| crystal | symmetry | case | functional | remark | result | experimental value |
|---|---|---|---|---|---|---|
| rhombohedral Sc2SbTe | R-3m, no. 166 | - | r²SCAN, for the best-conducting or the mean polarisation | above a zero of ε1 at 1.06 eV that is too damped to count | lowest plasmon energy ħω_p (highest-conductivity or averaged polarization) 16.05 eV | - |
| rhombohedral Ba3MoO6 | R-3, no. 148 | - | r²SCAN | - | net spin moment 0.00 μB per atom | - |
| Ba3In2P4 | C2/c | - | r²SCAN | - | modulus of rigidity 23 GPa; E-modulus 59 GPa | - |
| orthorhombic Cd3TeS2 | Fdd2, no. 43 | - | HSE | - | calculated smallest valence-to-conduction band separation at the same k-point 1.67 eV | - |
| cubic Sb5S8 | F-43m, no. 216 | - | r²SCAN+rVV10 | - | E_f -0.18 eV atom⁻¹ | - |
| cubic Cu3Ru4O12 | Im-3, no. 204 | - | r²SCAN | - | volume 10.4 Å^3/atom | - |
| 2H-AgFeO2 | P63/mmc | - | r²SCAN+U | - | modulus of rigidity 41 GPa; E-modulus 112 GPa | - |
| Ho3N2Se | P63/mmc | - | r²SCAN | - | volume 17.0 Å^3/atom | - |
| tetragonal Cu4CdZnSn2S8 | P-42m, no. 111 | - | Boltzmann equation in r²SCAN+rVV10 | - | κph anisotropy ratio (max/min, 300 K, r2SCAN-BTE) 1.30; smallest eigenvalue of the κL tensor at room temperature (r2SCAN-BTE) 5.74 W m-1 K-1; mean phonon Γ/ω (r2SCAN+vdW, 300 K) 1.7 %; directionally averaged lattice thermal conductivity κL at room temperature from the r2SCAN phonon BTE 6.88 W m-1 K-1 | - |
| Gd2Ni7 | R-3m | - | r²SCAN | - | crystal density 9.59 g/cm^3; ΔE vs. competing phases -2 meV per atom; crystal binding energy relative to isolated atoms 4.82 eV atom⁻¹; density of states at the Fermi level 0.78 per eV per atom | - |
| orthorhombic LaCrOS2 | Pnma, no. 62 | - | an independent-particle absorption spectrum (r²SCAN, shifted to HSE06's gap) | by direct transitions alone, 0.48 eV above the indirect gap | photon energy at which the absorption coefficient reaches 1 μm⁻¹ 2.53 eV | - |
| monoclinic calcium gallate | P2_1, no. 4 | - | r²SCAN+rVV10 | without LO-TO splitting | ω_max(Γ) 789 1/cm | - |
| cubic potassium thioantimonate | I-43m, no. 217 | - | r²SCAN+rVV10 | - | frequency of the softest optical mode at the Brillouin-zone center 70 1/cm; highest zone-centre vibrational frequency including the LO shift 378 1/cm; mean polar phonon frequency 93 1/cm | - |
| kesterite Ag2ZnSiSe4 | - | - | G0W0@r²SCAN, with spin-orbit coupling where it matters, averaged at 300 K, over all directions | - | mean G₀W₀ electron effective mass 0.149 m₀ | - |
| monoclinic Sc3RuSi3 | C2/m, no. 12 | spin-orbit: if heavy | linear response in r²SCAN | - | electron-phonon mass enhancement parameter λ 0.26 | - |
| cubic AuSb(210) surface | Fm-3m, no. 225 | - | r²SCAN | - | surface energy γ 0.53 J/m² | - |
| orthorhombic Cu2SiTe2Se(010) surface | Cmc2_1, no. 36 | - | r²SCAN | - | surface energy γ 0.28 J/m² | - |
| orthorhombic manganese selenite | Pnma, no. 62 | - | r²SCAN+U | - | E_f -1.44 eV atom⁻¹ | MnSeO3 (amorphous): formation enthalpy -165.9 kcal/mol (298 K, solution calorimetry) |
| orthorhombic Zr3N2 | Immm, no. 71 | - | r²SCAN | - | net spin moment 0.00 μB per atom | - |
| double perovskite NiMnIn2O6 | - | - | PBEsol+U, on the structure from r²SCAN+U, of the electrons alone, at long wavelengths | - | birefringence Δn 0.065; real part of the refractive index 2.652 | - |
| chalcopyrite lithium gallium telluride | - | - | HSE06+D3 | - | volume 27.9 Å^3/atom | - |
| monoclinic PbCu2CdSeS3 | Cm, no. 8 | - | r²SCAN | - | E_f -0.42 eV atom⁻¹ | - |
| bridgmanite (MgSiO3) | Pnma | - | r²SCAN | - | modulus of rigidity 177 GPa; E-modulus 432 GPa | shear modulus 177 GPa (perovskite, 298 K, Brillouin scattering); MgSiO3 (phase not stated): Young's modulus 90 GPa (ceramic) |
| Li3SbS4 | Pmn21 | - | r²SCAN | - | modulus of rigidity 14 GPa; E-modulus 36 GPa | - |